ordered Sr0.375Ca0.625 (#139); PBE; density: 2.059 g/cm³; mean distance to the nearest neighbour: 4.036 Å; lattice constant a: 8.111 Å; lattice constant c: 11.36 Å; mean distance from Sr to its 12 nearest neighbours: 4.042 Å; mean distance from Ca to its 12 nearest neighbours: 4.042 Å
ZnPO3 (#146); SevenNet-0+D3(BJ) (machine-learned potential); volume: 14.5 Å³ per atom